HSE06+SOC run on AgAlP2S6 [C2], electrons finished: absolute Seebeck coefficient S(T = 600 K) at doping level N = 1e+18 cm⁻³ = -478 μV/K, absolute Seebeck coefficient S(T = 600 K) at doping level N = 1e+19 cm⁻³ = -284 μV/K, absolute Seebeck coefficient S(T = 600 K) at doping level N = 1e+20 cm⁻³ = -125 μV/K, absolute Seebeck coefficient S(T = 600 K) at doping level N = 1e+21 cm⁻³ = -95 μV/K